At the HSE06 level, the H-vacancy pair (H$_{i}$–V$_{O}$) in monoclinic zirconium oxide (P2$_1$/c) (lowest-energy configuration for each charge state) (remark: not checked against measurements) shows a relaxation volume for q = -1, E$_F$ at the VBM of 0.7 Å³, a relaxation volume (charge state -1, electron reservoir at the CBM) of 1.3 Å³, a change in formation energy per unit tensile biaxial strain in the (001) plane for charge state -1 with the Fermi level at the valence band maximum of -84 meV/% and a strain coefficient of the formation energy for uniaxial stress along [100], tension positive, charge state q = -1, E$_F$ = VBM of -71 meV/%.
According to RPBE-D3//r2SCAN+rVV10, Al(iBu)3 adsorbed on α-cristobalite SiO2(101) with 4.9 single silanols per nm² (molecular adsorbate, areal density 0.61 nm⁻²) (remark: the same calculation in r2SCAN+rVV10 missed its lab check) has an adsorption energy E$_{ads}$ (negative = exothermic) of -1.21 eV.
At the ωB97M-V//ωB97X-D3(BJ) level, the gas-phase dissociation Mo(EtCp)(NO) → Mo(NO) + EtCp (remark: not checked against measurements; a ground state's spin is unsure; spin-contaminated) shows a dissociation energy at 0 K of 3.64 eV.
At the r2SCAN+rVV10 on rescaled r2SCAN geometries level, H trapped at a vacancy in Pt (Fm-3m) (H next to 3 Pt) (remark: run without spin, though r2SCAN would give the crystal moments) shows an E$_b$ of interstitial H to the vacancy (no ZPE, E$_b$ > 0 for attraction) of 0.57 eV and an energy released when the vacancy captures an interstitial H atom (positive if exothermic, with r²SCAN zero-point correction) of 0.59 eV.
At the rev-vdW-DF2 level, MoO2(acac)2 adsorbed on Mo(110) precovered with 24.0 B per nm² (1.75 nm² cell, acac: acetylacetonate) (remark: a ligand has nearly left the adsorbed molecule; the search may have missed a lower arrangement of the layer) shows a shortest C–B bond length between adsorbate and surface of 1.72 angstrom, a shortest O–B bond length between adsorbate and surface of 1.38 angstrom, a maximum C–C bond distance in the adsorbate of 1.50 angstrom, a maximum Mo–O bond distance in the adsorbate of 2.27 angstrom and a maximum C–O bond distance in the adsorbate of 1.29 angstrom.
At the PBEsol on HSE06 geometries level, a C-vacancy complex (V$_{Si}$–C$_{Si}$) in c-elemental silicon (charge -1, spin 1/2, about Cs symmetry, nucleus: Si with 4 Si at 2.36 Å, 5.91 Å from the atom with the most spin, mean of 2 alike) (remark: the isotropic part lacks core polarization) shows an isotropic hyperfine constant a(²⁹Si) of -11.5 MHz and an A$_{dip}$(²⁹Si) (A∥ = A$_{iso}$ + 2A_dip) of -1.87 MHz.
At the RPBE//rev-vdW-DF2 level, the reaction Ru(cymene)* → Ru* + cymene* on Ru(10-15) (cymene: p-cymene) (remark: DFT didn't follow the whole path; an earlier saddle may be higher) shows an E$_{TS}$ − E$_{IS}$, with the adsorbed reactant as initial state of 1.26 eV.
According to CCSD(T)//ωB97X-D3(BJ), gaseous SnMe3(SiH3) (name: trimethyl(silyl)tin) (remark: not checked against measurements) has an ionisation energy (vertical) of 9.27 eV and an adiabatic IP of 8.39 eV.
At the r2SCAN level, a substitutional Sb impurity at the Si site in B20 cobalt monosilicide (P2$_1$3) (remark: a doubtful electronic state; not checked against measurements) shows a minimum principal component of the elastic dipole tensor (positive = expansive) of 13.7 eV, a middle principal value of the elastic dipole tensor P$_{ij}$ (positive = expands the crystal) of 13.7 eV and an elastic dipole tensor, max. principal value (> 0 for expansion) of 17.3 eV.
According to scalar-relativistic MP2, an isolated pair of neutral Ni and La atoms (lowest electronic state found, relative to the separate atoms) (remark: not checked against measurements) has an interaction potential at an internuclear distance of 1 Å of 140.8 eV and an interaction potential at an internuclear distance of 1.3 Å of 28.21 eV.
At the ωB97M-V//ωB97X-D3(BJ) level, the dissociative (e,2e) reaction of gas-phase NbO$_2$F leading to neutral NbO$_2$ and the F⁺ ion (remark: not checked against measurements) shows a 0 K thermochemical threshold energy of 23.59 eV.
At the rev-vdW-DF2 level, SiClI$_3$ on Si-terminated TiSi(210) (b < c < a setting) (remark: an adsorbate has partly split; some starts fell apart, so it may be short-lived) shows a change in zero-point energy upon adsorption of -0.02 eV, a Bader charge on the adsorbate (net) of -0.87 e, an adsorbate-induced work function change, one adsorbate per 0.97 nm² of 0.69 eV and an upper end of the adsorbate's harmonic vibrational spectrum of 446 1/cm.
At the scalar-relativistic r2SCAN level, an isolated Ba⁰–Ir⁰ atom pair (lowest-energy state found, ratio of the interatomic potential to the unscreened nuclear repulsion) (remark: not checked against measurements) shows a Coulomb screening function at an internuclear distance of 0.4 Å of 0.0578, a Coulomb screening function at an internuclear distance of 0.45 Å of 0.0454, a Coulomb screening function at an internuclear distance of 0.5 Å of 0.0364, a Coulomb screening function at an internuclear distance of 0.6 Å of 0.0242, a Coulomb screening function at an internuclear distance of 0.7 Å of 0.0162 and a Coulomb screening function at an internuclear distance of 0.8 Å of 0.0111.
At the transition-state theory on r2SCAN+rVV10 level, the reaction N-H* + InMe3 → N-InMe2* + CH4 (first ligand exchange) on TiN(111), with a full layer of NH in the places of the next N (0.93 nm² simulation cell) (remark: this method missed its lab check on barriers) shows a log10 k (s⁻¹) for barrier crossing from the adsorbed state, 100 °C of 3.3, a log10 k (s⁻¹) for barrier crossing from the adsorbed state, 200 °C of 5.3, a log10 k (s⁻¹) for barrier crossing from the adsorbed state, 300 °C of 6.6 and a log10 k (s⁻¹) for barrier crossing from the adsorbed state, 400 °C of 7.5.
According to rev-vdW-DF2//r2SCAN+rVV10, the reaction N(g) → N(surface) on initially bare Al(110), after adsorbing 13.3 N per nm² (0.90 nm² cell) (remark: r2SCAN+rVV10 missed its lab check; a rebuilt layer, which a real surface needn't reach) has a ΔE$_r$ averaged over coverage from 0 to this value of -7.35 eV.
According to r2SCAN+rVV10, parallel-stacked bilayer MoSe$_2$ along the AbA BcB → AbA CaC sliding path (biaxially strained by +2%, stacking written from the bottom layer up, anion sites capitalized) (remark: not checked against measurements) has a Frenkel-Kontorova shear soliton energy of 0.842 eV/nm, a Frenkel-Kontorova tensile soliton energy of 1.366 eV/nm and a tensile domain wall thickness in the FK model of 6.05 nm.
According to optB88-vdW//rev-vdW-DF2, SiCl$_3$CH$_3$* → CH$_3$* + SiCl$_3$* on the Si-terminated ZrSi$_2$(021) surface (c < a < b) (remark: the same calculation in rev-vdW-DF2 missed its lab check) has an E$_{TS}$ − E$_{IS}$, with the adsorbed reactant as initial state of 1.76 eV and a transition-state energy relative to the gas-phase reactant of 1.25 eV.
At the r2SCAN+rVV10 level, a surface Ni atom (bonded to H, 6 Al and 4 Ni, and to 2 B of the adsorbate; level with the adsorbate-free surface's top heavy atom) beside reacted B2H6 (split into B2H5 (on Al and Ni) and H (on Ni)) on bare NiAl(110) (coverage 1.08 per nm²) (remark: other products may be lower) shows a length of the Ni–H bond of 1.75 angstrom, a length of the shortest nickel–aluminum bond of 2.48 angstrom, a longest Ni-Al bond distance of 2.61 angstrom, a lower end of the Ni–Ni bond-length range of 2.86 angstrom, a maximum bond distance r$_{max}$(Ni–Ni) of 2.94 angstrom and a min. Ni-B bond length (B in adsorbate) of 2.09 angstrom.
According to r2SCAN + a Boltzmann size-effect model, L12 zirconium trialuminide (Pm$\bar{3}$m) ((111) surface orientation, in-plane transport direction orthogonal to [10$\bar{1}$], no grain boundaries, purely diffuse surface scattering) (remark: not checked against measurements; its bulk resistivity comes from a calculation that missed its lab check) has a 295 K resistivity of a square nanowire, 5 nm × 5 nm cross-section of 28.9 μΩ·cm, a 295 K resistivity of a square nanowire, 10 nm × 10 nm cross-section of 19.1 μΩ·cm and a 295 K resistivity of a square nanowire, 20 nm × 20 nm cross-section of 14.2 μΩ·cm.
According to r2SCAN + Landauer transport, the Σ5 (310)[001] symmetric tilt grain boundary in fcc Au (remark: this method missed its lab check) has an area-specific resistance of 0.211 fΩ m², an electron reflection coefficient R (mean) of 15.8 % and a Landauer conductance per unit area of 0.7482 ×10¹⁵ S/m².
At the a collision-limit estimate on CCSD(T)//PBE0-D3(BJ) level, the gas-phase reaction TiEt(NMe2)3 → TiEt(NMe2)2 + NMe2 (remark: not checked against measurements) shows a log10(k∞,max/s⁻¹) at 200 °C of -19.7, a log10(k∞,max/s⁻¹) at 300 °C of -12.7 and a log10(k∞,max/s⁻¹) at 400 °C of -7.8.
At the PBEsol (partly with r2SCAN force constants) + T-matrix and Boltzmann transport level, F in an interstitial position in cubic boron monoarsenide (F$\bar{4}$3m) (q = -1, no scattering by free electrons or holes) (remark: the same calculation in r2SCAN missed its lab check on dopants that give free carriers) shows a lattice thermal conductivity κ$_L$ (300 K, 1e17 defects/cm³) of 1250 W m-1 K-1, a lattice thermal conductivity at 300 K for a defect concentration of 1 × 10¹⁸ cm⁻³ of 1170 W m-1 K-1, a κ$_L$ at 300 K with 1 × 10¹⁹ defects/cm³ of 788 W m-1 K-1, a phononic thermal conductivity at 300 K with 1 × 10²⁰ defects per cubic centimeter of 268 W m-1 K-1 and a phononic thermal conductivity at 300 K with 1 × 10²¹ defects per cubic centimetre of 87.8 W m-1 K-1.
According to r2SCAN, a Ga atom (bonded to 4 O at 1.81 to 1.89 Å) (the higher in coupling of 2 such) in low-density amorphous InGaZnO$_4$ (4.75 g/cm³) (sample 7, generated by quenching, no defect introduced) (remark: such values missed their lab check; a learned potential made the glass; the sign means little, as η is near 1) has a C_Q(⁷¹Ga) of 17.1 MHz and an electric field gradient asymmetry parameter of 0.97.
At the r2SCAN+rVV10 level, the reaction Hf(NMe2)4 → C8H23HfN4* + H* (by C-H scission; Hf(NMe2)4 = tetrakis(dimethylamido)hafnium) at a full inhibitor layer of trimethoxy(propyl)silane (bound by Si(nPr)(OMe)3 → SiC5H13O2* + CH2O* + ½ H2; 2.0 per nm²), less one molecule per cell, on clean W(110) surface (1.48 nm² periodic slab model) (remark: the reference layer relaxed to a lower form) shows an interatomic distance between the reacting carbon and hydrogen atoms at the transition state of 1.47 angstrom, an interatomic distance between the reacting hydrogen and tungsten atoms at the transition state of 1.84 angstrom and an interatomic distance between the reacting carbon and tungsten atoms at the transition state of 2.51 angstrom.